Simulation summary

| formula | space group | functional | result |
|---|---|---|---|
| CdMnAl₄Se₈ | No. 81 | r2SCAN+rVV10 shifted to the HSE06 gap | ordinary refractive index at 589 nm 2.46; refractive index along the c axis at 589 nm 2.45 |
| SrCo₄B₄ | No. 86 | r2SCAN | unsigned quadrupole coupling constant (QCC) of Co 13.7 MHz; highest pure quadrupole resonance frequency of cobalt 2.86 MHz; electric field gradient V_zz at B 1.25 ×10²¹ V/m²; (V_xx − V_yy)/V_zz at the B site 0.48; unsigned quadrupole coupling constant (QCC) of B 1.23 MHz; highest pure quadrupole resonance frequency of boron 0.638 MHz |
| Ce3Si2S8Cl | C2/c | r2SCAN | E_form -1.8 eV per atom |
| GaTeSe₂ | No. 6 | r2SCAN+rVV10 | B/G 1.74; speed of sound (longitudinal) 2.85 km/s; transverse sound velocity 1.63 km/s; Debye-averaged speed of sound 1.81 km/s; Debye temp. 175 K; κ_min 0.36 W/(m·K) |
| Bi2MnPtO8 | Cmmm | r2SCAN | calculated SOC-corrected band gap 0.00 eV |
| HfNb₃Mo₂ | No. 123 | r2SCAN | CIE L* 83; CIELAB a* (+ red, − green) 0.00; CIELAB yellow-blue coordinate b* 5; C*_ab 5 |
| Sc2Fe2Co15 | R-3m | r2SCAN | average atomic basin volume of scandium from Bader analysis 10.8 Å³; average atomic basin volume of iron from Bader analysis 11.4 Å³; average atomic basin volume of cobalt from Bader analysis 12.5 Å³ |
| Ag6SF5 | C2/m | r2SCAN | wavelength at the reflectance minimum 460 nm; dip reflectance 13 % |
| Eu₃SiO₆ | No. 36 | r2SCAN | E_form -3.3 eV per atom |
| Mn₆FePt | No. 123 | r2SCAN | interband ε_2 at 0.5 eV 31; interband ε_2 at 0.75 eV 30; interband ε_2 at 1 eV 26; interband ε_2 at 1.25 eV 26; interband ε_2 at 1.5 eV 27; interband ε_2 at 2 eV 21 |
| CaInIrO₆ | No. 163 | r2SCAN | logarithmic volume derivative of the magnetic moment 0.04; inverse volume compressibility 82.2 GPa |
| CePo₂ | No. 129 | HSE06 | calculated bandgap energy 0.0 eV |
| Li₃CePa₂Se₆ | No. 12 | r2SCAN | net magnetization 0.0 μB/atom |
| Rb₂S | No. 62 | r2SCAN+rVV10 | average Rb Bader charge 0.76 e; average S Bader charge -1.52 e |
| C₁₃H₁₄FIN₂ | No. 2 | r2SCAN+rVV10 | number of electrons in occupied 2p states per C atom 2.8; normalized first moment of the occupied C 2p projected density of states about the VBM -5.28 eV; number of electrons in occupied 1s states per H atom 0.7; normalized first moment of the occupied H 1s projected density of states about the VBM -5.93 eV; number of electrons in occupied 2p states per N atom 3.3; normalized first moment of the occupied N 2p projected density of states about the VBM -4.13 eV |
| AgZnRuF6 | P-31c | r2SCAN | ρ_calc 5.04 g/cm3 |